Within transition-state theory on optB88-vdW//r2SCAN+rVV10, the reaction RuO4 → RuO3* + O* at a full inhibitor layer of 1-hexyne (bound by BuCCH → C6H9* + ½ H2; 6.3 per nm²) on bare (0001) face of ruthenium (1.57 nm² cell, gas at 10 Pa) (remark: not checked against measurements; a higher saddle may lie on the way; from a constrained structure, not a true saddle; its electronic state is in doubt; other bonds change too; the adsorbed precursor is ionized, so this holds only at about one per cell; the top may be a constrained point on the way into the layer; the top of the way in, as none of the reaction's own was located; with estimated vibrations) is found to have a log10(r$_{net}$ / s⁻¹) per site at 150 °C, competing reactions neglected of -24.5, a log10(r$_{net}$ / s⁻¹) per site at 250 °C, competing reactions neglected of -19.7 and a log10(r$_{net}$ / s⁻¹) per site at 350 °C, competing reactions neglected of -16.4. The reaction C4H10N* + H2O → BuNH2 + OH* at a full inhibitor layer of butylamine (bound by BuNH2 → C4H10N* + ½ H2; 6.1 per nm²) on bare (110) face of tungsten (1.48 nm² cell, gas at 10 Pa) was studied in transition-state theory on r2SCAN+rVV10 (remark: this method missed its lab check on layers' densities and losses; the loss may only thin the layer), where its log10(r$_{net}$ / s⁻¹) per site at 150 °C, competing reactions neglected equals -4.8, its log10(r$_{net}$ / s⁻¹) per site at 250 °C, competing reactions neglected equals -3.6, its log10(r$_{net}$ / s⁻¹) per site at 350 °C, competing reactions neglected equals -2.8 and its log10(r$_{net}$ / s⁻¹) per site at 450 °C, competing reactions neglected equals -2.2. The reaction MoOCl4 → MoOCl4* (in which the surface's O-H bond parts) on a-HfO$_2$ (6.7 OH/nm²) (1.19 nm² cell, gas at 10 Pa) was studied in transition-state theory on r2SCAN+rVV10 (remark: this method missed its lab check on sticking probabilities; a structure isn't fully relaxed; includes a rearrangement of the surface; its electronic state is in doubt; one patch of a glass that a learned potential made; other bonds change too; with estimated vibrations), where its log10(r$_{net}$ / s⁻¹) per site at 150 °C, competing reactions neglected equals -10.4, its log10(r$_{net}$ / s⁻¹) per site at 250 °C, competing reactions neglected equals -6.1, its log10(r$_{net}$ / s⁻¹) per site at 350 °C, competing reactions neglected equals -3.2 and its log10(r$_{net}$ / s⁻¹) per site at 450 °C, competing reactions neglected equals -1.1. Within transition-state theory on r2SCAN+rVV10, the reaction MoOCl3* + H2 → MoHCl3(OH)* on TiN(111) with the next layer's N sites all occupied by O, H on one in three O, and the product of MoOCl$_4$ reacting at O-H* to give O-MoOCl$_3$* and HCl (0.93 nm² cell, gas at 10 Pa) (remark: not checked against measurements; other bonds change too; the precursor's own reaction is doubtful; the product can fall back, so it assumes a further step that takes 1 s; with estimated vibrations) is found to have a log10(r$_{net}$ / s⁻¹) per site at 150 °C, competing reactions neglected of -11.5, a log10(r$_{net}$ / s⁻¹) per site at 250 °C, competing reactions neglected of -10.8, a log10(r$_{net}$ / s⁻¹) per site at 350 °C, competing reactions neglected of -10.9 and a log10(r$_{net}$ / s⁻¹) per site at 450 °C, competing reactions neglected of -11.0. Within transition-state theory on ωB97M-V//r2SCAN+rVV10, the reaction O-[C3H9Si]* + Cu(hfac)2 → O-Cu(hfac)* + [C3H9Si]hfac (Cu(hfac)2 = bis(hexafluoroacetylacetonato)copper) at a full inhibitor layer of (dimethylamino)trimethylsilane (bound by SiMe3(NMe2) + H* → SiC3H9* + C2H7N; 2.8 per nm²), less one molecule per cell, on a-SiO$_2$ (4.1 OH/nm²) (1.45 nm² cell, gas at 10 Pa) (remark: not checked against measurements; from a constrained structure, not a true saddle; one patch of a glass that a learned potential made; the slab has a lower form; with estimated vibrations) is found to have a log10(r$_{net}$ / s⁻¹) per site at 150 °C, competing reactions neglected of -14.0, a log10(r$_{net}$ / s⁻¹) per site at 250 °C, competing reactions neglected of -11.8 and a log10(r$_{net}$ / s⁻¹) per site at 350 °C, competing reactions neglected of -10.3. Within transition-state theory on rev-vdW-DF2//r2SCAN+rVV10, the reaction MoO2Cl2 → MoO2Cl* + Cl* at a full inhibitor layer of aniline (bound by aniline → C6H6N* + ½ H2; 3.7 per nm²) on bare (110) face of copper (1.08 nm² cell, gas at 10 Pa) (remark: not checked against measurements; an inhibitor lifts off the surface, over an unknown barrier; from a constrained structure, not a true saddle; includes a rearrangement of the surface; the inhibitors move aside, over an unknown barrier; the top may be a constrained point on the way into the layer; with estimated vibrations) is found to have a log10(r$_{net}$ / s⁻¹) per site at 250 °C, competing reactions neglected of -11.2, a log10(r$_{net}$ / s⁻¹) per site at 400 °C, competing reactions neglected of -8.8 and a log10(r$_{net}$ / s⁻¹) per site at 550 °C, competing reactions neglected of -7.3.